First-principles data

## SiGe (100) (Fmmm, no. 69), H-capped slab of thickness 13.7 Å
BEEF-vdW results
E_vac − E_VBM: 4.75 eV

## AlGa₂NP₂ (Cm, no. 8), neutral Pᵢ, 36-atom supercell, referenced to the pure elements
PET-MAD-S 1.6 (machine-learned potential) results
energy of formation: -1.88 eV